When the gas-phase EI fragmentation RuBr4 + e⁻ → [RuBr3]⁺ + Br + 2e⁻ is calculated with ωB97M-V//ωB97X-D3(BJ) (remark: not checked against measurements; a ground state's spin is unsure), the 0 K thermochemical limit for the reaction is 11.18 eV.
We ran r2SCAN+rVV10 on the polar Pca2₁ phase of ZrO2 with 3.12 cat.% Mg and compensating vacancies on 1.56% of O sites ((111) epitaxial film, biaxial strain of +2%, alloy modelled by one Zr31MgO63 SQS, spatially uniform switching via a tetragonal structure) (remark: this method missed its lab check; real films switch at far lower fields) and found that its intrinsic coercive field for forward switching, from the steepest slope of the energy path is 6.4 MV/cm and its intrinsic E_c from the steepest slope of the path (backward) is 3.7 MV/cm.
When Mo substituting for Ni at the Σ3 (112)[1-10] symmetric tilt grain boundary in CsCl-type NiAl (substituting on the most open Ni site, one solute atom per 0.80 nm²) is calculated with r2SCAN (remark: not checked against measurements), the E_seg relative to a substitutional site in bulk NiAl (negative if bound) is -0.44 eV.
We ran TASK on r2SCAN geometries on germanium (space group Fd-3m) substitutionally doped with tellurium to 8.1×10²⁰ atoms/cm³ (1.85 atomic percent) (neutral dopants on a regular lattice, r2SCAN cell of the dopant-free crystal, SOC off, L valley used for the CBM) (remark: the same calculation in HSE06 missed its lab check; the band edge that is followed isn't the host's outermost in this method) and found that its calculated energy gap change due to doping, between the band edges of host character is -0.080 eV.
When a substrate-free layer, 1.84 nm thick, parallel to the (110) plane of CuAl2 (I4/mcm) (ordered hydrogen adsorption at 4.9 atoms/nm² on the upper face of a slab of 17 atomic planes, each side ending in Al initially 1.35 Å from the Al plane beneath, conduction along [001] at 300 K, decomposed by atomic-sphere weights) is calculated with r2SCAN, the relative contribution of atomic layer 12 from the top (aluminum) to the ballistic conductance is 3.0 %, the relative contribution of atomic layer 13 from the top (aluminum) to the ballistic conductance is 5.7 %, the relative contribution of atomic layer 14 from the top (aluminum) to the ballistic conductance is 2.5 %, the relative contribution of atomic layer 15 from the top (copper) to the ballistic conductance is 14.2 %, the relative contribution of atomic layer 16 from the top (aluminum) to the ballistic conductance is 2.5 % and the relative contribution of atomic layer 17 from the top (aluminum) to the ballistic conductance is 5.7 %.
When the (21-31) twin–matrix interface in TiB2 (structure type AlB2) is calculated with r2SCAN + Landauer transport (remark: this method missed its lab check on pure metals' clean boundaries), the specific resistance of the spin-up channel is 7.45 fΩ m² and the RA_↓ is 10.9 fΩ m².
We ran HSE06 on a Si_Zn-V_Zn pair in ZnO (charge +1, spin 1/2, about C1 symmetry, nucleus: Zn with 4 O at 1.93 to 2.01 Å, 2.01 Å from the atom with the most spin) (remark: the isotropic part lacks core polarization) and found that its ⁶⁷Zn isotropic hyperfine interaction A_iso is -17.5 MHz and its axial hyperfine parameter b(⁶⁷Zn) (where A∥ = a + 2b) is 2.15 MHz.
We ran LAK on r2SCAN geometries on the 18 In atoms in amorphous In-Zn oxide (In:Zn = 1:3) (defect-free, quenched sample 4) (remark: such values missed their lab check, which had only other elements; a learned potential made the glass) and found that its ¹¹⁵In C_Q magnitude averaged over all sites is 178 MHz, its average magnitude of C_Q(¹¹⁵In) for the 9 In atoms bonded to 5 O is 209 MHz and its average magnitude of C_Q(¹¹⁵In) for the 9 In atoms bonded to 6 O is 146 MHz.